[r²SCAN+rVV10] ZnInSbTe in R3m: B_0 = 47 GPa
[DFT-r2SCAN] chalcopyrite-type CuPN2: B_0 = 222 GPa